First-principles data

| Crystal | Space group | Theory | Result |
|---|---|---|---|
| rhombohedral NiMoH6 | R-3m, #166 | HSE | computed band gap 0.00 eV |
| trigonal V2RuNi2Si4 | P3m1, #156 | GGA-PBEsol | volume 14.0 Å³ per atom |